Simulation summary

Crystal, Space group, Case, Theory, Remark, V/N [Å³/atom]
AlCoGa, P42/mmc, -, AM05, -, 14
AgZnGaSe3, Cm, -, DFT (r2SCAN), -, 24
La4PTe3, Cmmm, -, DFT (r2SCAN), -, 33
WSSe, P-6m2, -, r²SCAN+D3(BJ), -, 19
Ba2BiH, P4/nmm, -, PET-OMat-S (machine-learned potential), -, 34
Cu2Ni7, P-31m, P = 4 GPa, hybrid DFT (HSE06), "doubtful: the cells may be in different spin or electronic states, so their differences needn't come from the stated change", 11
Cd3HgTe4, Fmm2, -, DFT (r2SCAN), -, 35
AgCo4Nb3, P3m1, -, DFT (PBEsol), -, 14